| formula | space group | case | method | result |
|---|---|---|---|---|
| TaWS3Se | C2/m, monoclinic | nanosheet, 1-layer slab | rev-vdW-DF2 | electronic DOS in a window of about ±0.2 eV centered on the Fermi energy 0.481 states/eV per atom |
| TaSSe | R3m | sheet, 2 layers | PBE+D3(BJ) | electronic DOS in a window of about ±0.2 eV centered on the Fermi energy 0.770 states/eV per atom |
| TiWN(11-20) | P3m1, trigonal | 7.5 Å thin film | LDA | electronic DOS in a window of about ±0.2 eV centered on the Fermi energy 0.676 states/eV per atom |
| TiSSe | P3m1, trigonal | nanosheet, 1-layer slab | PBE+D3(BJ) | electronic DOS in a window of about ±0.2 eV centered on the Fermi energy 0.264 states/eV per atom |
| Fe2CoNiB2 | Fmm2 | (110) surface, 5.3 Å film | GGA-PBEsol | electronic DOS in a window of about ±0.2 eV centered on the Fermi energy 0.823 states/eV per atom; electron spin polarization in an energy window around EF -40.35 %; highest spin magnetic moment among all atomic sites 2.553 μ_B |
| FeCoB2 | Amm2 | (010) surface, 4.3 Å film | r2SCAN+rVV10 | electronic DOS in a window of about ±0.2 eV centered on the Fermi energy 0.657 states/eV per atom; electron spin polarization in an energy window around EF -39.70 %; highest spin magnetic moment among all atomic sites 2.640 μ_B |
| Ba2BiSb2 | Immm | - | GGA-PBEsol | electronic DOS in a window of about ±0.2 eV centered on the Fermi energy 0.438 states/eV per atom |
| hcp elemental thallium(0001) | - | 11.1 Å thin film | GGA-PBEsol | electronic DOS in a window of about ±0.2 eV centered on the Fermi energy 0.468 states/eV per atom |